| Crystal | Symmetry | Case | Functional | Remark | Result |
|---|---|---|---|---|---|
| 4H-silicon carbide | P6₃mc, hexagonal | Mo in an interstitial position (Moᵢ), 4H phase, +2 charge state, spin-1 state, near-Cs symmetry | r2SCAN on HSE06 geometries | the ground state is unsure | total spin population on the C atoms 0.72 electrons; total spin population on the Mo atoms 1.03 electrons; total spin population on the Si atoms 0.25 electrons |
| HfZrO4 | Pc | C on O's site next to Mg on Hf's site, polar orthorhombic phase, Hf and Zr in alternate (001) planes, charge -1, spin 1/2, on the O site with 2 Hf and 1 Zr at a mean 2.11 Å, about C1 symmetry | r2SCAN on HSE06 geometries | - | total spin population on the C atoms 0.61 electrons; total spin population on the Hf atoms 0.06 electrons; total spin population on the Mg atoms 0.01 electrons; total spin population on the O atoms 0.25 electrons; total spin population on the Zr atoms 0.07 electrons |
| cubic diamond (carbon) | - | substitutional Ru atom (Ru_C), +1 charge state, electron spin 1/2, approximately tetragonal (D_2d) center | r2SCAN on HSE06 geometries | not a gapped ground state in this method | total spin population on the C atoms 0.56 electrons; total spin population on the Ru atoms 0.44 electrons |